First-principles data

When an O atom (bonded to 2 In, 1 Ga and 1 Zn; 3.38 Å from the defect) at an O vacancy holding one H (charge +1; as H on metal; the missing O was bonded to 3 In; nearest metals In at 2.1 Å, In at 2.2 Å, In at 2.4 Å, In at 3.1 Å and In at 3.2 Å) in amorphous InGaZnO_x (In/Ga/Zn molar ratio 4/2/3) is calculated with HSE06 on r2SCAN geometries (remark: such values missed their lab check; a learned potential made the glass; the sign means little, as η is near 1), the ¹⁷O quadrupole coupling constant (C_Q) is 2.36 MHz.
We ran HSE06+rVV10 on r2SCAN+rVV10 geometries on single Sb atom on unsupported 1H-phase MoS$_{2}$ monolayer with a Mo vacancy and three of the S atoms bonded to it also missing, cut from the upper face (adsorbed from above, 77-atom sheet supercell) and found that its HOMO energy referenced to vacuum at the atom-bearing face is -6.01 eV and its E$_{LUMO}$ vs. vacuum level on the side with the atom is -5.05 eV.